Nb2TiSiC4 (P3m1), +1.6% uniaxial strain along [11-20] by GGA-PBEsol → DOS near E_F (about ±0.2 eV) 0.369 states/eV per atom, strain energy per atom 0.962 meV/atom, σ (uniaxial, tension positive) 1.369 GPa
WMo₂ (Fd-3m, No. 227) by SevenNet-l3i5 (machine-learned potential) → mean atomic volume 16.6 Å^3/atom
SnGe (P3m1, No. 156) by HSE12s (remark: without LO-TO splitting) → maximum zone-center phonon frequency (no LO-TO splitting) 248 cm-1
Li₂HgSiS₂Se₂ (C2, No. 5) by B3LYP+SOC → mean atomic volume 23.1 Å^3/atom